Simulation summary

Q: What does scalar-relativistic r²SCAN give for the H + Mo system (two neutral atoms in free space) (lowest electronic state found, unrestricted calculation)?
A: The S² expectation value at an internuclear distance of 0.25 Å is 8.75, the S² expectation value at an internuclear distance of 0.3 Å is 8.75, the S² expectation value at an internuclear distance of 0.35 Å is 8.75, the S² expectation value at an internuclear distance of 0.4 Å is 8.75, the S² expectation value at an internuclear distance of 0.45 Å is 8.75 and the S² expectation value at an internuclear distance of 0.5 Å is 8.75.

Task: estimate the scalar-relativistic r²SCAN result for the B + Ta system (two neutral atoms in free space) (lowest electronic state found, unrestricted calculation).
Answer: S² expectation value at an internuclear distance of 0.15 Å 2.00, S² expectation value at an internuclear distance of 0.2 Å 2.00, S² expectation value at an internuclear distance of 0.25 Å 1.00, S² expectation value at an internuclear distance of 0.3 Å 1.00, S² expectation value at an internuclear distance of 0.35 Å 1.00 and S² expectation value at an internuclear distance of 0.4 Å 2.01